When Ru at the Σ9 (114)[1-10] symmetric tilt grain boundary in bcc W (substituting for W, 1.17 solute atoms per nm²) is calculated with r2SCAN, the shortest Ru–W interatomic distance is 2.52 Å, the Q_Bader of solute Ru is -1.03 e and the segregation-induced normal expansion of the grain boundary, relative to the undecorated boundary is -0.05 Å.